Simulation summary

We ran r²SCAN+D3(BJ) on InSb (Cmcm) (+2.4% biaxial strain in the (010) plane) and found that its DOS near E<sub>F</sub> (about ±0.4 eV) is 0.399 states/eV per atom.
We ran DFT-LDA on Ca<sub>3</sub>YLu<sub>2</sub>Ni<sub>6</sub> intermetallic (#65) (cell parameters taken from Ca<sub>3</sub>YLu<sub>2</sub>Rh<sub>6</sub>) and found that its DOS near E<sub>F</sub> (about ±0.4 eV) is 0.600 states/eV per atom.
When Ge<sub>2</sub>Sn<sub>3</sub>Si<sub>2</sub>C (#38) is calculated with DFT (PBEsol), the DOS near E<sub>F</sub> (about ±0.4 eV) is 0.297 states/eV per atom and the maximum zone-centre phonon frequency ω<sub>max</sub> of the modelled cell is 491.4 cm⁻¹.
We ran DFT (PBEsol) on WTaC<sub>2</sub> (tungsten tantalum carbide) (#164) and found that its DOS near E<sub>F</sub> (about ±0.4 eV) is 0.396 states/eV per atom.
We ran r²SCAN+D3(BJ) on SrIn<sub>2</sub> intermetallic (#74) and found that its DOS near E<sub>F</sub> (about ±0.4 eV) is 0.345 states/eV per atom.
We ran SOGGA on Y<sub>5</sub>Ge<sub>2</sub>O<sub>12</sub> (#12) and found that its DOS near E<sub>F</sub> (about ±0.4 eV) is 0.642 states/eV per atom.
We ran rMS-RPBEl on CdHg3O4 (Pm-3m) and found that its DOS near E<sub>F</sub> (about ±0.4 eV) is 0.290 states/eV per atom.
When dititanium carbide (Ti<sub>2</sub>C) (#164) is calculated with r²SCAN+SOC, the DOS near E<sub>F</sub> (about ±0.4 eV) is 0.782 states/eV per atom.